Computed values

formula, symmetry, system, method, remark, result
monoclinic ZrO2, P21/c, "F on O's site next to Y on Zr's site, charge -1, spin 1/2, on the O site with 3 Zr at a mean 2.09 Å, about C1 symmetry, nucleus: Zr with 6 O at 2.09 to 2.30 Å and 1 F at 2.18 Å, with the most spin", HSE06, not checked against measurements, ⁹¹Zr nuclear quadrupole coupling constant (NQCC) -17.3 MHz; nuclear quadrupole coupling asymmetry η 0.48
ordered Hf0.5Zr0.5O2, "Pc, #7", "defect pair of a C dopant on an O site and a Ti dopant on a Hf site, polar orthorhombic phase, Hf and Zr in alternate (001) planes, charge +1, spin 1/2, on the O site with 2 Hf and 1 Zr at a mean 2.11 Å, about C1 symmetry, nucleus: Zr with 6 O at 2.03 to 2.28 Å and 1 C at 2.59 Å, 2.59 Å from the atom with the most spin", r2SCAN on HSE06 geometries, not checked against measurements; this charge is never the stable one, ⁹¹Zr nuclear quadrupole coupling constant (NQCC) -52.3 MHz